First-principles data

crystal; case; theory; shortest bond from adsorbate Si to surface N [Å]
SiH3(NMe2) adsorbed on bare ZrN(100); coverage 0.73 per nm², intact; rev-vdW-DF2; 1.76